## the third transition state in the aqueous cleavage of the Ge-N bond of GeF3-NHGe(OH)3 (a cluster model of the oxidised surface of a nitride of Ge) by OH⁻, 3 further explicit waters, etchant at 1 mol/L, associative path; at this point: Ge-O forms
B3LYP-D4/C-PCM results
distance between the central Ge and the leaving N: 1.840 angstrom
abs(ν$_{imag}$): 69 cm^-1
r(Ge–O, forming): 2.734 angstrom
attack angle relative to the bond to the leaving group: 80 degrees

## first transition state in the aqueous cleavage of the Ge-N bond of GeF3-NHGe(OH)3 (a cluster model of the oxidised surface of a nitride of Ge) by H2O2 (keeping its O-O bond), 3 further explicit waters, etchant at 1 mol/L, associative path; at this point: Ge-O forms
B3LYP-D4/C-PCM results
distance between the central Ge and the leaving N: 1.793 angstrom
abs(ν$_{imag}$): 61 cm^-1
r(Ge–O, forming): 3.296 angstrom
attack angle relative to the bond to the leaving group: 64 degrees